Computed values

* silicon dangling bond back-bonded to three oxygen atoms near the interface of SiO₂ with Si(110), 4.3 Å into the amorphous SiO2 from interface 2, total charge 0, reaction: Si-H + H2O → Si-OH + H2: RPBE (remark: one path at one site in one model; may include a change elsewhere in the stack; not checked against measurements) E_TS − [E(neutral passivated site) + E(H₂O, gas)] 1.91 eV, energy of the reaction end point, taking the isolated charge-neutral passivated site plus H₂O(g) as zero -0.08 eV